Calculated properties

According to r2SCAN+SOC, a neutral vacancy on the Pd sublattice (site 4 of 7) in Pd14CuBi (Amm2) (32-atom supercell) has a density of electronic states g(E) within roughly 0.4 eV on either side of the Fermi level of 1.240 states/eV per atom.